DFT-r2SCAN gives sodium barium tin bromide (Na₂BaSnBr₆) [R3, no. 146] a static permittivity of 10.7.
DFT-HSE06 predicts that InGaAl2Sb2As2 [Cm] (remark: without LO-TO splitting) has a top optical phonon of 340 cm-1.
DFT-PBEsol predicts that cesium actinium lanthanum selenide (Cs₂AcLaSe₄) [P2/m, no. 10] (remark: doubtful) has a hole mass (harmonic mean over directions) of 0.594 m_e.
HISS gives gamma'-molybdenum monocarbide (at 8 GPa) a lowest optical phonon at the zone centre (negative if imaginary) of 165.4 cm⁻¹.
PET-OMAD-S+D3(BJ) (machine-learned potential) predicts that CuAu-ordered In₀.₅Ga₀.₅Sb (1 + 1 superlattice) has a mean lattice thermal conductivity at 300 K of 10.22 W/(m K), a lattice thermal conductivity across the c axis at 300 K of 10.55 W/(m K), a lattice thermal conductivity along the c axis at 300 K of 9.553 W/(m K) and a mean lattice thermal conductivity at 300 K with a single isotope of each element of 10.29 W/(m K). Measurements on In0.5Ga0.5Sb (alloy, F-43m) find a thermal conductivity of 0.053 W/(cm K) (polycrystal, 300 K).
MACE-MPA-0 (machine-learned potential) gives intermetallic SrNiAuZn₂ [Cmcm, no. 63] a lowest optical phonon at the zone centre (negative if imaginary) of 44.54 cm⁻¹.
DFT-PBEsol gives ordered W₀.₅Mo₀.₅Al₅ [P312, no. 149] an elastic constant C33 of 292.9 GPa, an elastic constant C44 of 110.0 GPa, a Poisson's ratio (Hill average) of 0.186, a longitudinal speed of sound in a polycrystal of 7.305 km/s, a transverse speed of sound in a polycrystal of 4.539 km/s and an elastic Debye temperature of 602.0 K.
HSE06+D3(BJ) predicts that 1T-vanadium(IV) telluride (+2.25% shear strain between [1-100] and [11-20]) has a lowest optical phonon at the zone centre (negative if imaginary) of 108.2 cm⁻¹.
DFT-HSE06 predicts that AgMn2InTe4 [I-42m] (+1.5% biaxial strain in the (001) plane) has a strain normal to the (001) plane of -2.070 %.
DFT-r2SCAN gives wurtzite cadmium(II) telluride [P6₃mc, no. 186] (+1.5% shear strain between [11-20] and [1-100]) a lowest optical phonon at the zone centre (negative if imaginary) of 28.12 cm⁻¹.
DFT-r2SCAN predicts that Al₄NP₃ [Amm2, no. 38] has a volume of 17.5 Å³/atom.
HSE06+D3 predicts that Mg₂In₂S₃Te₂ [P3̄m1, no. 164] has a density of 4.447 g/cm³, a mean distance to the nearest neighbour of 2.558 Å, a lattice constant a of 4.047 Å, a lattice constant c of 16.57 Å and a mean distance from the In site to its first shell of neighbours of 2.373 Å.